Compound	Space group	Theory	Heat of formation [eV per atom]
Al4 Co1 Pt2	R-3m	DFT (r2SCAN)	-0.93
Ga3 Sb3 Sc10	P-62m	DFT (PBEsol)	-0.77
TbSb	Pm-3m	DFT (r2SCAN)	-0.97
O12 Tl6 W1	R-3	DFT (r2SCAN)	-1.11
Al2 As1 Sb1	I-42d	HSEsol	-0.42
Ca2Ir3O8	R-3m	DFT (r2SCAN)	-1.62
Ag2 B1 Ga1 Se4	I-4	hybrid DFT (HSE06)	-0.37
Ti5Ga3B	P63/mcm	DFT (r2SCAN)	-0.59
La1 S2 Tl1	R-3m	r2SCAN+rVV10	-1.74
Ag5 Al6	C2/m	DFT (r2SCAN)	-0.01
N4 Sc1 Zr3	R-3m	DFT (r2SCAN)	-2.02
hexagonal ZrO	P-62m	DFT (r2SCAN)	-2.92
Co1 Ho3 O6	Cmc2<sub>1</sub>	DFT (r2SCAN)	-3.24
Sr3CdO4	Pm-3m	DFT (r2SCAN)	-2.51
Al1 Ca1 Ni2	Pmma	DFT (r2SCAN)	-0.29
Hf3 Te1	Pm-3m	DFT (r2SCAN)	-0.16